Calculated properties

FrCm2Cl8 in Cmmm, #65; r2SCAN+rVV10; net magnetic moment: 0.00 μB per formula unit
Ba2Hg(BO3)2 in C2/m, #12; r2SCAN shifted to the HSE06 gap; direct absorption edge (α = 1 μm⁻¹): 3.95 eV; theoretical absorption onset relative to the band gap: 1.00 eV; direct absorption edge (α = 10 μm⁻¹): 4.93 eV; α_dir(589 nm): 0.00 per μm; ideal solar conversion efficiency of a 0.5 micron thick PV cell without phonon-assisted absorption: 0.3 %
Y2ScNi in Pnma; r2SCAN; ωp: 1.73 eV; rms Fermi velocity ⟨v_F²⟩^(1/2): 1.56 ×10⁵ m/s; λ × ρ0: 27.9 ×10⁻¹⁶ Ω m²; ħω_p,min: 1.47 eV; largest principal plasma frequency: 1.93 eV; ρλ product along the best axis: 22.8 ×10⁻¹⁶ Ω m²
Mg2Ir3Sn2 in R-3m, #166; r2SCAN; Ir 5d PDOS at EF (states/eV/Ir atom): 0.56; Sn 5s PDOS at EF (states/eV/Sn atom): 0.053; Sn 5p PDOS at EF (states/eV/Sn atom): 0.41
K3MnH6 in Fm-3m, #225; r2SCAN; electron band mass: 2.10 m₀
Eu2VO4(SO4) in I-4m2, #119; r2SCAN; formation energy from the elements: -2.7 eV atom⁻¹
Tm6FeSb2 in P-62m, #189; r2SCAN+rVV10; ωp: 2.03 eV; rms Fermi velocity ⟨v_F²⟩^(1/2): 2.61 ×10⁵ m/s; λ × ρ0: 33.4 ×10⁻¹⁶ Ω m²; ħω_p,min: 1.89 eV; largest principal plasma frequency: 2.29 eV; ρλ product along the best axis: 26.6 ×10⁻¹⁶ Ω m²
CuTaO3 in C2/m, #12; r2SCAN; 44 component of the elastic stiffness tensor in Voigt notation: 20.5 GPa; 55 component of the elastic stiffness tensor in Voigt notation: 49.9 GPa; 66 component of the elastic stiffness tensor in Voigt notation: 26.2 GPa; 15 component of the elastic stiffness tensor in Voigt notation: -33.1 GPa; 25 component of the elastic stiffness tensor in Voigt notation: -19.9 GPa; 35 component of the elastic stiffness tensor in Voigt notation: -73.0 GPa